Task: estimate the r2SCAN meta-GGA result for Ta2FeMo2Ni (C2/m).
Answer: avg. distance from Mo to its 6 NNs 2.493 angstrom